At the HISS level, O-deficient site (V_O) with 2 H added, close to the a-Al2O3/a-InGaZn4O7 interface (in the amorphous InGaZn4O7, 1.0 Å away from interface 1) (remark: one site in one model; a metastable level in HSE06; the same calculation in HSE06 missed its lab check) shows a transition level above valence band of amorphous InGaZn4O7 (+1/0) of 1.41 eV.